## CoNiSi4 in No. 166, Ge on the Si site (10-fold site), 1 out of 16
DFT (PBE) results
unit-cell parameter a: 3.818 Å
unit-cell parameter c: 18.75 Å
mean distance between the dopant and its 10 nearest neighbours: 2.572 Å
ΔV_atom/V_atom: 1.244 %